Simulation summary

According to PBEsol, TaN in Fm-3m (under uniaxial tension along [110], all other stress components relaxed) (remark: the same calculation in r2SCAN missed its lab check; in r2SCAN the structure is unstable, or nearly so, even before it's strained; earlier instabilities weren't tested) has an ideal strength in tension (first peak of the true stress vs. strain curve) of 12.4 GPa.
At the r²SCAN+rVV10 level, the reaction [CH3S]* + Hf(NMe2)4 → NMe2* + [CH3S]Hf(NMe2)3 (Hf(NMe2)4 = tetrakis(dimethylamido)hafnium) at a full inhibitor layer of methanethiol (bound by MeSH → CH3S* + ½ H2; 6.1 per nm²), less one molecule per cell, on clean copper (111) surface (1.48 nm² supercell) shows a dTS(Hf–S), reacting atoms of 2.72 Å, a dTS(Hf–N), reacting atoms of 3.48 Å and a dTS(N–Cu), reacting atoms of 1.97 Å.